## monoclinic C26H12Cl4GaS14 (P21/m)
r2SCAN+D3(BJ) results
remark: doubtful: the average over energy may be far from the value at the Fermi level itself, and can even change the other way
N(E) within ~0.4 eV of EF: 0.054 states/eV per atom